DFT results

Within LAK on r2SCAN geometries, an H atom (neighbours Ga at 1.61 Å (which has 3 O), Zn at 1.74 Å (3 O); nearest O at 2.77 and 2.81 Å) at an O vacancy holding one H (charge 0; as H on metal; the missing O was bonded to 1 Ga and 3 Zn; nearest metals Ga at 1.6 Å, Zn at 1.8 Å, Zn at 2.2 Å, Zn at 3.7 Å and Zn at 3.8 Å) in a-InGaZnO₄ at a low density of 4.75 g/cm³ (remark: a learned potential made the glass; this form is never the stable one in HSE06) is found to have a spin-up minus spin-down s-electron count in the atomic PAW sphere of 0.001 electrons.